CsKPbF6 (space group P3m1)
functional: SevenNet-0 (machine-learned potential)
remark: doubtful: the cell and its end members may not have kept one structure
alloy formation enthalpy from the P-3m1 parent compounds Cs2PbF6 and K2PbF6: 10.42 meV atom⁻¹